* non-crystalline In–Ga–Zn oxide with [In]:[Ga]:[Zn] = 2:1:1, In atom (bonded to 5 O; 3.47 Å from the defect) at interstitial H (charge -1; as H on metal; nearest metals In at 1.9 Å, In at 1.9 Å, In at 2.9 Å, Zn at 3.3 Å and Ga at 3.4 Å): LAK on r2SCAN geometries (remark: such values missed their lab check, which had only other elements; a learned potential made the glass; usually not the lowest form at this charge; the sign means little, as η is near 1) C_Q (e²qQ/h) of ¹¹⁵In -106 MHz
* SiOCH, modeled as methylated amorphous SiO$_{2}$ with 2.8 Si-CH$_{3}$ and 1.4 OH per nm², dimethylbis(methylcyclopentadienyl)hafnium adsorbed, 1.45 nm² cell: transition-state theory on r2SCAN+rVV10 (remark: not checked against measurements; one patch of a glass that a learned potential made; the slab may have a lower form) activation energy of non-dissociative desorption at 250 °C (Arrhenius) 0.69 eV, log10 of the pre-exponential factor for molecular desorption in s⁻¹ at 250 °C 17.7, base-10 logarithm of the rate constant for desorption of the intact molecule in s⁻¹ at 150 °C 9.4, base-10 logarithm of the rate constant for desorption of the intact molecule in s⁻¹ at 250 °C 11.0, base-10 logarithm of the rate constant for desorption of the intact molecule in s⁻¹ at 350 °C 12.1, base-10 logarithm of the rate constant for desorption of the intact molecule in s⁻¹ at 450 °C 12.8
* ZnMe2 adsorbed on bare amorphous InGaZnO4, coverage 0.86 per nm², intact: r2SCAN+rVV10 (remark: not checked against measurements; one small patch, and a learned potential made the glass; at best metastable, as a reacted form is lower in r2SCAN+rVV10) adsorption energy (negative if bound) -1.34 eV
* HCOOH on Si(111) terminated by one CH$_{3}$ group per surface Si atom, coverage 0.87 per nm², intact: r2SCAN+rVV10 (remark: not checked against measurements) adsorption energy (negative if bound) -0.23 eV
* gas-phase reaction GeHI3 → GeI3 + H: a collision-limit estimate on ωB97M-V//PBE0-D3(BJ) (remark: not checked against measurements) log10 of the upper limit to the high-pressure-limit rate constant (s⁻¹) at 200 °C -15.3, log10 of the upper limit to the high-pressure-limit rate constant (s⁻¹) at 300 °C -9.7, log10 of the upper limit to the high-pressure-limit rate constant (s⁻¹) at 400 °C -5.7
* gas-phase ion-pair formation e⁻ + MoO(OEt) → MoO⁻ + OEt⁺ (rearranged) + e⁻: ωB97M-V//ωB97X-D3(BJ) (remark: not checked against measurements; a ground state's spin is unsure) thermodynamic threshold energy at 0 K 9.54 eV
* gas-phase dissociative ionization e⁻ + Si(CH2Ph)(OMe)3 → Si(CH2Ph)(OMe)2⁺ + OCH3 + 2 e⁻: ωB97M-V//ωB97X-D3(BJ) (remark: not checked against measurements) thermodynamic threshold energy at 0 K 10.95 eV
* PH3 adsorbed on fluorinated monoclinic HfO2(001), with 7.6 bridging F per nm², coverage 0.95 per nm², intact: r2SCAN+rVV10 (remark: one of several forms of this termination; the surface is metastable, as it has a lower form) Bader charge on the adsorbate (net, positive for electron loss) 0.12 e, vacuum level shift upon adsorption -0.73 eV
* bare Ru(0001), reaction EtSH → C2H5S* + H* (by C-H scission; EtSH = ethanethiol), 1.01 nm² cell: RPBE//r2SCAN+rVV10 (remark: r2SCAN+rVV10 missed its lab check on barriers; a lower path may exist) reaction barrier from the adsorbed state 0.85 eV, transition-state energy relative to the separated reactants 0.15 eV
* amorphous InZnO_x (In/Zn = 1/1), Zn atom (bonded to 4 O; 2.23 Å from the defect) at an O vacancy (charge +2; the missing O was bonded to 1 In and 3 Zn; nearest metals Zn at 1.9 Å, In at 2.1 Å, Zn at 2.2 Å, Zn at 3.1 Å and Zn at 3.2 Å): HSE06 on r2SCAN geometries (remark: such values missed their lab check; a learned potential made the glass) zinc-67 quadrupolar coupling C_Q 31.9 MHz
* Sb-doped monoclinic HfO$_{2}$ (P21/c) with Sb on 18.8% of cation sites and charge-compensating vacancies on 4.69% of O sites, stress-free, one quasi-random Hf26Sb6O61 cell: LDA (remark: not checked against measurements) energy relative to the polar orthorhombic Pca2_1 phase -0.2 meV per formula unit
* β-Si3N4(0001) with 6.0 Si-H and 6.0 NH per nm², reaction Si-H* + HfCl4 → Si-Cl* + HfHCl3, 1.50 nm² cell, gas at 10 Pa: transition-state theory on rev-vdW-DF2//r2SCAN+rVV10 (remark: this method missed its lab check on sticking probabilities) Arrhenius activation energy referenced to the adsorbed state at 250 °C 1.57 eV, base-10 logarithm of the unimolecular rate constant from the adsorbed state in s⁻¹ at 250 °C -3.8, log10 of the reverse rate constant in s⁻¹ at 250 °C 6.0, log10 of the reactive sticking coefficient at 250 °C -15.6
* first intermediate in the aqueous cleavage of the Si-O bond of Si(OH)3-OCH3 (a cluster model of deposited SiO2) by HF, 3 further explicit waters, etchant at 1 mol/L, associative path; at this point: adduct: B3LYP-D4/C-PCM Si-O bond distance (bond to the leaving group) 1.686 angstrom, silicon–fluorine distance in the new bond 1.729 angstrom, angle subtended at the central atom by the added group and the leaving group 93 °
* the gas-phase ion-pair formation e⁻ + SrS → Sr⁺ + S⁻ + e⁻: B2GP-PLYP-D3(BJ)//ωB97X-D3(BJ) (remark: not checked against measurements) thermodynamic threshold energy at 0 K 7.15 eV
* the gas-phase silylation NiCl2 + Si2H6 → Ni(SiH3)Cl + SiH3Cl: r2SCAN-D4//ωB97X-D3(BJ) (remark: not checked against measurements) H(products) − H(reactants) at 298 K 40.8 kJ/mol
* intermediate in the gas-phase formation of MoClF$_{5}$ and TiCl$_{3}$F from MoF$_{6}$ and TiCl$_{4}$ via ligand exchange, singlet, with both the old and the new bonds: r2SCAN-D4//ωB97X-D3(BJ) (remark: not checked against measurements) relative enthalpy ΔH at 298 K (isolated reactants taken as zero) 36.2 kJ/mol
* asymmetric Σ17 61.9° (1 -5 5)/(-7 -1 1) GB in fluorite-type CoSi$_{2}$ with interstitial O, site ranked 26 of 77 from the most stable by a learned potential, 0.99 solute atoms per nm²: RPBE (remark: not checked against measurements; may depend on the cell's size) segregation energy (segregated site minus most favorable site in bulk CoSi$_{2}$) -0.18 eV
* clean TiN(100) surface, reaction MoCp2H2 → MoH2(C5H5)* + C5H5* (MoCp2H2 = bis(cyclopentadienyl)dihydridomolybdenum) at a full inhibitor layer of bis(dimethylamino)dimethylsilane (bound by SiMe2(NMe2)2 → SiC4H12N* + C2H6N*; 1.1 per nm²), less one molecule per cell,, 1.78 nm² cell: r2SCAN+rVV10 (remark: a spectator ligand has slipped on or left its metal; an unconfirmed saddle; its electronic state is in doubt) Bader partial charge on the reacting Ti atom in the transition-state structure 1.81 e, Bader partial charge on the reacting N atom in the transition-state structure -1.78 e, Bader partial charge on the reacting Mo atom in the transition-state structure 1.24 e
* 4H-CSi, Ga$_\text{Si}$ center, 4H polytype, charge 0, spin 1/2, on the hexagonal site of Si, about C1 symmetry, nucleus: C with 3 Si at 1.85 to 1.87 Å and 1 Ga at 2.06 Å, with the most spin: r2SCAN on HSE06 geometries net unpaired spin inside the atomic Voronoi polyhedron 0.149 electrons
* gaseous RuF6⁺, quartet, cation of: ruthenium hexafluoride: r2SCAN-D4//ωB97X-D3(BJ) (remark: the doublet is spin-contaminated, so the true gap may differ much; a ground state's spin is unsure; the ion may have a lower form) electronic energy difference E(doublet) − E(quartet) 0.00 eV
* gas-phase reaction SiF3(NiPr2) → SiF3(NHiPr) + propene: transition-state theory on PBE0-D3(BJ) (remark: not checked against measurements) log10 of the first-order rate coefficient at the high-pressure limit, in s⁻¹, at 200 °C -17.5, log10 of the first-order rate coefficient at the high-pressure limit, in s⁻¹, at 300 °C -12.0, log10 of the first-order rate coefficient at the high-pressure limit, in s⁻¹, at 400 °C -8.2
* gaseous MnO, name: manganese monoxide: binary-encounter-Bethe (BEB) theory on Hartree-Fock orbitals with an ωB97M-V threshold (remark: not checked against measurements; its ionization threshold is unsure; Hartree-Fock's electronic state may differ from DFT's) total ionisation cross section σ$_{ion}$ for 10 eV electrons 0.196 Å², total ionisation cross section σ$_{ion}$ for 12 eV electrons 0.501 Å², total ionisation cross section σ$_{ion}$ for 15 eV electrons 1.06 Å², total ionisation cross section σ$_{ion}$ for 20 eV electrons 1.98 Å², total ionisation cross section σ$_{ion}$ for 30 eV electrons 3.24 Å², total ionisation cross section σ$_{ion}$ for 50 eV electrons 4.28 Å²
* dissociative electron attachment to gas-phase In(OH)$_{3}$ producing In(OH)$_{2}$⁻ and OH: CCSD(T)//ωB97X-D3(BJ) (remark: not checked against measurements) thermodynamic threshold energy at 0 K 1.14 eV
* wurtzite AlN (space group P63mc), S on N's site, charge +1, no free-carrier scattering, 1e20 defects/cm³, averaged over directions: r2SCAN + T-matrix and Boltzmann transport (remark: this method missed its lab check on dopants that give free carriers; the defect's scattering is probably a little low) 300 K lattice thermal conductivity with phonon MFPs boundary-limited to 20 nm 29.3 W/(m·K), 300 K lattice thermal conductivity with phonon MFPs boundary-limited to 100 nm 63.0 W/(m·K), 300 K lattice thermal conductivity with phonon MFPs boundary-limited to 1000 nm 116 W/(m·K)
* (Be, Hf)-codoped w-AlN with Be on 16.7% and Hf on 16.7% of cation sites, stress-free, one quasi-random Al32Be8Hf8N48 cell, lowest unconstrained path found for polarization reversal in 48 formula units: r2SCAN+rVV10 (remark: not checked against measurements) polarization switching barrier 41.7 meV per formula unit
* single Na atom on free-standing monolayer 1H-MoS$_{2}$ with one S of the top layer substituted by O, where it lands from above: r2SCAN+rVV10 atoms-in-molecules (AIM) charge on Na 0.92 e, nearest-neighbor Na–O distance 2.20 angstrom, nearest-neighbor Na–S distance 2.90 angstrom
* Al-doped rutile TiO$_{2}$ with 2 Al replacing Ti and 1 O vacancy per 8 formula units, lowest arrangement found, (100) film at 0% biaxial strain, space group Cm, the ideal rutile cell's axes: LDA (remark: the same calculation in r2SCAN+rVV10 missed its lab check; r2SCAN+rVV10 missed a lab check of how strain shifts anatase's soft mode; undoped rutile TiO2 comes out much too soft) soft-mode frequency (E ∥ a) 272 cm⁻¹, soft-mode frequency ω$_{s}$ in the b direction 272 cm⁻¹, wavenumber of the soft transverse optical phonon polarised along c 126 cm⁻¹, soft-mode dielectric strength normalised to the sum over all polar phonons (E ∥ a) 0.11, soft-mode fraction of the ionic dielectric constant along b 0.11, soft-mode fraction of the ionic dielectric tensor component ε$_{ion}$,cc 0.13
* DMA on clean W(110), coverage 0.88 per nm², intact: rev-vdW-DF2 (remark: the same calculation in r2SCAN+rVV10 missed its lab check) adsorption energy (negative if bound) -1.40 eV
* gaseous WCl5(SMe)⁻, doublet, anion of: pentachloro(methanethiolato)tungsten: ωB97X-D3(BJ) θ$_{max}$(Cl–W–S) 177 °
* clean Mo(110) surface, MoCl5 adsorbed on a full inhibitor layer of trichloro(propyl)silane (bound by Si(nPr)Cl3 → SiC3H7* + 3 Cl*; 2.0 per nm²), less one molecule per cell,, 1.54 nm² cell: rev-vdW-DF2//r2SCAN+rVV10 (remark: not checked against measurements; its electronic state is in doubt; the inhibitors move aside, over an unknown barrier; the reference layer relaxed to a lower form) molecular adsorption energy (negative if bound) -5.00 eV
* gaseous MoCl2(CO), name: carbonyldichloromolybdenum: ωB97M-V//ωB97X-D3(BJ) (remark: not checked against measurements) vertical detachment energy (VDE) of the anion 2.74 eV
* oxygen-vacancy–hydrogen complex near the interface of an amorphous Al$_{2}$O$_{3}$ film on amorphous InGaZnO$_{4}$, 2.0 Å into the amorphous Al2O3 from interface 2: r²SCAN (remark: one site in one model; one charge is only metastable; the passivant doesn't stay bonded at the defect; a nearby site is lower; a lower state of another sort isn't counted; includes a wider rearrangement of the stack; the same calculation in HSE06 missed its lab check) thermodynamic transition level ε(+3/+2) relative to the valence band maximum of amorphous InGaZnO$_{4}$ 3.21 eV, thermodynamic transition level ε(+3/+1) relative to the valence band maximum of amorphous InGaZnO$_{4}$ 2.06 eV